Computed values

Crystal & Space group & Case & Theory & Result & experiment \\
\hline
CdHgSeTe & P3m1, No. 156 & antimony replacing selenium (site 1 of 3), site fraction 1/9 & r²SCAN & lattice constant a 4.508 Å; lattice constant c 22.12 Å; mean distance from the doped site to its 4 nearest neighbours 2.731 Å; change in volume per atom 0.686 % & - \\
BaIrPtGa2 & P4/nmm & (100) surface, 8.7 Å film & r²SCAN & work function 3.43 eV & - \\
Sc4ZrRh5(110) & P4/mmm, No. 123 & 9.0 Å slab & r²SCAN & work function 4.05 eV & - \\
Mg4AgGa5(110) & P4/mmm, No. 123 & 6.3 Å slab & HSE06 & calculated band gap 0.00 eV & - \\
Sn2S3Te & P3m1, No. 156 & bromine replacing sulfur (site 3 of 6), site fraction 1/18 & HSE06+D3(BJ) & density of states within about 0.4 eV of the Fermi level 0.209 states/eV per atom & - \\
B2 CoAl & Pm-3m & Ge substituting for Al, 1 in 16 & PET-MAD-S 1.6 (machine-learned potential) & substitution energy 1.15 eV & - \\
cinnabar-phase cadmium(II) telluride & - & - & HLE17 & calculated widest gap near the Fermi level 0.695 eV; calculated gap between filled and empty levels 0.695 eV & CdTe (phase not stated): band gap = 1.44 eV (298 K, one of two phases listed, phase not identified) \\
alpha-iron disilicide & - & titanium replacing silicon, site fraction 1/16 & PET-OMat-S (machine-learned potential) & substitution energy 0.16 eV & - \\